First-principles data

Compound; Space group; Method; Remark; Result
ZrPt6Ag; P4/mmm; EAM (force field); -; "elastic constant C44 41.65 GPa; Poisson's ratio (Hill average) 0.425; longitudinal speed of sound in a polycrystal 3.596 km/s; transverse speed of sound in a polycrystal 1.299 km/s; elastic Debye temperature 173.9 K"
SbOI; P4/nmm; HSE06+D3; -; volume 23.3 Å³/atom
Y2Ga4ScAlN8; Amm2; PBEsol; -; volume 13.0 Å³/atom
Sn2CrTe2F2; P-4m2; r2SCAN; not the ground state; "density of states within about 0.4 eV of the Fermi level 0.457 states/eV per atom; largest spin moment on one atom 3.823 μB"